Simulation summary

- monoclinic Cs3Se6TbTm2 (space group C2/m): r²SCAN+rVV10 effective electron mass in the a direction 0.42 m0, m_e* along b 0.42 m0, effective mass of electrons along the ab-plane normal 0.54 m0
- Sc5Mn (space group C2/m): r2SCAN meta-GGA incompressibility 57 GPa
- monoclinic Ba2NbO6Sr (space group C2/m): r2SCAN meta-GGA average Ba Bader charge 1.59 e, average Sr Bader charge 1.59 e, average Nb Bader charge 2.86 e, average O Bader charge -1.27 e
- tetragonal Nb2S (space group P4/nmm): r²SCAN+rVV10 bandwidth of hyperbolic dispersion 0.00 eV, mean imaginary dielectric constant ε₂ due to interband transitions at wavelengths of 800 to 2500 nm 45